vdW-DF-C09 gives Nb<sub>2</sub>TiVSe<sub>8</sub> [C2/m] a density of states within about 0.4 eV of the Fermi level of 0.600 states/eV per atom, a spin polarisation near the Fermi level of 26.43 % and a largest spin moment on one atom of 1.504 μB.
DFT-PBEsol predicts that vanadium incorporated on the Zr sublattice in CeZrNi<sub>4</sub> [F-43m] (1 in 4) has a density of states within about 0.4 eV of the Fermi level of 1.335 states/eV per atom, a spin polarisation near the Fermi level of 10.29 %, a net spin moment of the cell of 4.266 μB and a largest spin moment on one atom of 2.221 μB.
PBE+D3(BJ) predicts that Br incorporated on the Se sublattice (Br<sub>Se</sub>) in permingeatite (Cu<sub>3</sub>SbSe<sub>4</sub>) (1 in 16) has a density of states within about 0.4 eV of the Fermi level of 0.453 states/eV per atom.
DFT-PBE gives NbO [Pm-3m] a density of states within about 0.4 eV of the Fermi level of 0.403 states/eV per atom.
DFT (r2SCAN) gives ScCu2N2Cl [P-6m2] a density of states within about 0.4 eV of the Fermi level of 0.781 states/eV per atom.
DFT-PBEsol gives Ca incorporated on the Ba sublattice (Ca<sub>Ba</sub>) in BaPtSi<sub>3</sub> [I4mm] (1 in 5) a density of states within about 0.4 eV of the Fermi level of 0.314 states/eV per atom.
DFT (r2SCAN) predicts that Cu incorporated on the Ir sublattice (Cu<sub>Ir</sub>) in NiIrSi<sub>2</sub> [Pmn2<sub>1</sub>] (25% Cu) has a density of states within about 0.4 eV of the Fermi level of 0.231 states/eV per atom.
DFT-PBEsol gives ordered Hf<sub>0.5</sub>Ti<sub>0.5</sub>N [P4/nmm] a density of states within about 0.4 eV of the Fermi level of 0.374 states/eV per atom.
DFT (r2SCAN) gives Cu substituting for Fe (next to 4 Co, 4 Fe and 4 Pt) in Fe5CoPt2Ni2 [Pmm2] (20% Cu) a density of states within about 0.4 eV of the Fermi level of 0.619 states/eV per atom, a spin polarisation near the Fermi level of -55.14 %, a net spin moment of the cell of 15.88 μB and a largest spin moment on one atom of 3.186 μB.
DFT-PBE gives a neutral Nb-on-Ti antisite (Nb<sub>Ti</sub>) in TiNbCo<sub>4</sub> [F-43m] (24-atom cell) a density of states within about 0.4 eV of the Fermi level of 1.456 states/eV per atom, a spin polarisation near the Fermi level of -6.93 %, a net spin moment of the cell of 4.334 μB and a largest spin moment on one atom of 0.294 μB.
r2SCAN+D3(BJ)-ATM predicts that Nb2MoN3 [Cmcm] has a density of states within about 0.4 eV of the Fermi level of 0.305 states/eV per atom.
DFT (r2SCAN) predicts that a neutral Ga-on-Al antisite (Ga<sub>Al</sub>) in GaAlNAs [P3m1] (36-atom cell) (remark: doubtful) has a density of states within about 0.4 eV of the Fermi level of 0.093 states/eV per atom.